We ran r2SCAN+rVV10 on the band of the bend of H bonded to Ge and Si (the higher in wavenumber of 2 such; one mode per cell) at the reacting site after the step GeH3* → GeH* + H2(g) (at two bonded surface atoms (Si-GeH3 and Si-H)) on Si(110) slab with H atoms on the remaining surface sites (cell area 1.3 nm²) (remark: not checked against measurements; the product may have lower forms) and found that its out-of-plane IR intensity per cell is 3.4 km/mol. We ran PBEsol on the band of the O-H stretch of weakly hydrogen-bonded OH bonded to Al and Si (one mode per cell) at the reacting site before the step Al-O-H* + Hf(NMe2)4 → Al-O-Hf(NMe2)3* + HNMe2 (earlier: AlMe3 monomer binds at O-H and loses Me as CH4, then H2O replaces the grafted group's Me with OH, releasing CH4 (twice)) on OH-terminated α-cristobalite SiO₂(101) with 4.9 single Si-OH groups per nm² (cell area 1.6 nm²) (remark: not checked against measurements; rough, from few k-points) and found that its sum of the two in-plane components of the infrared intensity per cell is 810 km/mol. We ran PBEsol on the band of the symmetric N-C stretch of CH3 bonded to N (2 modes per cell) at the reacting site before the step N-Hf(NH2)(NMe2)2* + NH3 → N-Hf(NH2)2(NMe2)* + HNMe2 (earlier: Hf(NMe2)4 binds at N-H and loses NMe2 as HNMe2, then NH3 replaces the grafted group's NMe2 with NH2, releasing HNMe2) on β-Si3N4(0001) with 6.0 NH2 and 6.0 NH per nm² (1.5 nm² cell) (remark: not checked against measurements; rough, from few k-points) and found that its sum of the two in-plane components of the infrared intensity per cell is 510 km/mol.